Computed values

Crystal  Symmetry  Case  Method  Remark  Formation enthalpy [eV atom⁻¹]
Cu2HgSiTe4  I-4, #82  -  PBE  -  -0.10
CdSnAl4O8  C2/m  -  PBEsol  -  -2.22
GaAlSe3  C2/m  -  PBEsol  -  -0.65
molybdenum tin telluride Mo3SnTe8  -  two-dimensional (2D) nanosheet  PET-MAD-S 1.6 (machine-learned potential)  doubtful: it includes the strain energy of another functional's geometry  -0.11
Cs2K3LiO2Te  P-4m2, #115  -  LDA  doubtful: it includes the strain energy of another functional's geometry  -1.26
NaPbMnF6  P321  -  PBE+U  -  -2.79
intermetallic KEuPd5Zn5  Cmm2, #35  -  PBEsol  -  -0.44
TaNb3P4  Cmmm  -  PET-MAD-S 1.6 (machine-learned potential)  doubtful: it relaxed to a cell whose proportions differ from the given one's by over 8%  -0.60
ordered Sc0.8In0.2N  C2/m, #12  -  PET-OMat-S+D3(BJ) (machine-learned potential)  -  -1.67
YScSi2O7  C2/m, #12  -  PBE  -  -3.21
Al2PBi  P3m1  -  MS2  doubtful: it includes the strain energy of another functional's geometry  -0.19
ordered Zr0.5Ti0.5Ge  P-6m2, #187  initial structure: P3m1  r2SCAN  -  -0.70